Simulation summary

| Crystal | Case | Theory | Remark | Result |
|---|---|---|---|---|
| non-crystalline WO3 | reaction W-O + HBr → W-Br + H-O of one molecule with one W-O bond, one site chosen for a low-lying TS, d(W–O) = 2.02 Å, ∠W–O–W = 145°, 5 O on the attacked W, 2 W on the leaving O | r²SCAN+rVV10 | this method missed its lab check on reaction energies; a learned potential made the glass; other bonds change too; its cells are open ones, with large voids; the search is unsure in glasses with a metal; the molecule splits at another bond first; the attacked bond doesn't fully break | change in Gibbs free energy on reaction at 1 bar per gaseous species and 25 °C -0.26 eV; change in Gibbs free energy on reaction at 1 bar per gaseous species and 400 °C 0.32 eV; change in Gibbs free energy on reaction at 1 bar per gaseous species and 900 °C 1.06 eV |
| glassy phosphosilicate network of composition Si32P4O74 with 0.125 P atoms per Si | reaction P=O + H2 → P(H)-OH of one molecule with one P=O bond, representative site with d(P=O) = 1.45 Å, nearest-neighbour O at 1.45, 1.57, 1.57 and 1.58 Å from the attacked P, =O atom bound to 1 P | r²SCAN+rVV10 | this method missed its lab check on reaction energies; the glass is a bond-switching model | change in Gibbs free energy on reaction at 1 bar per gaseous species and 25 °C 1.38 eV; change in Gibbs free energy on reaction at 1 bar per gaseous species and 400 °C 1.87 eV; change in Gibbs free energy on reaction at 1 bar per gaseous species and 900 °C 2.53 eV |
| non-crystalline Y2O3 | reaction Y-O + H2 → Y-H + H-O of one molecule with one Y-O bond, one bond chosen for a low-lying TS, d(Y–O) = 2.32 Å, ∠Y–O–Y = 96° and 131° from this bond, 6 O on the attacked Y, 3 Y on the leaving O | r²SCAN+rVV10 | this method missed its lab check on reaction energies; a learned potential made the glass; other bonds change too; the search is unsure in glasses with a metal | change in Gibbs free energy on reaction at 1 bar per gaseous species and 25 °C 0.62 eV; change in Gibbs free energy on reaction at 1 bar per gaseous species and 400 °C 1.13 eV; change in Gibbs free energy on reaction at 1 bar per gaseous species and 900 °C 1.82 eV |
| hydrogenated amorphous silicon carbonitride (a-SiCN:H, 21 at.% H, Si46N32C26H28 cell) | reaction Si-C + HCl → Si-Cl + H-C of one molecule with one Si-C bond, attacked site SiH_1N_1C_2, representative 1.92 Å bond, leaving C bound to 4 Si at 97°, 111° and 119° to it | r²SCAN+rVV10 | this method missed its lab check on reaction energies; the glass is a bond-switching model; this glass's gap and easiest reactions may be those of defects; the molecule splits at another bond first | change in Gibbs free energy on reaction at 1 bar per gaseous species and 25 °C 0.80 eV; change in Gibbs free energy on reaction at 1 bar per gaseous species and 400 °C 1.41 eV; change in Gibbs free energy on reaction at 1 bar per gaseous species and 900 °C 2.20 eV |
| Si-rich hydrogenated amorphous silicon nitride (a-SiN:H, 13 at.% H, Si52N56H16 supercell) | reaction Si-H + H2 → Si-H + H2 of one molecule with one Si-H bond, representative Si–H bond (1.49 Å) at an Si with 1 H, 1 N and 2 Si neighbours, the leaving H having 1 Si neighbours | r²SCAN+rVV10 | this method missed its lab check on reaction energies; the glass is a bond-switching model; an exchange, so it measures only a rearrangement of the glass | G(products) − G(reactants) at 25 °C with the by-product in the gas phase and each gas at 1 bar 0.00 eV; G(products) − G(reactants) at 400 °C with the by-product in the gas phase and each gas at 1 bar 0.00 eV; G(products) − G(reactants) at 900 °C with the by-product in the gas phase and each gas at 1 bar 0.00 eV |
| non-crystalline GeS2 | reaction S-S + H2O → S-OH + H-S of one molecule with one S-S bond, at a representative 2.02 Å bond whose attacked S binds 1 S and 1 Ge and whose leaving S binds 1 S and 1 Ge at 105° to the bond | r²SCAN+rVV10 | this method missed its lab check on reaction energies; a learned potential made the glass | change in Gibbs free energy on reaction at 1 bar per gaseous species and 25 °C 1.07 eV; change in Gibbs free energy on reaction at 1 bar per gaseous species and 400 °C 1.62 eV; change in Gibbs free energy on reaction at 1 bar per gaseous species and 900 °C 2.31 eV |